EAM (force field) predicts that Al5Ti [P-62m] has an alloy formation energy referenced to the P63/mmc phases of titanium and aluminum of -196.1 meV/atom.